Simulation summary

With r2SCAN, we obtain for oxygen interstitial defect in amorphous In-Ga-Zn oxide of metal composition In:Ga:Zn = 1:3:6 (total charge -1, r(O–Zn) = 1.91 Å, 1.95 Å, 1.95 Å) (remark: a learned potential made the glass) a QTAIM charge of that O atom of -1.05 e. With r2SCAN, we obtain for amorphous indium gallium oxide (In:Ga = 1:1 in atomic ratio) with interstitial oxygen (charge state -1, bonded neighbors of O: Ga (1.89 Å), Ga (1.91 Å), In (2.24 Å)) (remark: a learned potential made the glass) a QTAIM charge of that O atom of -1.09 e.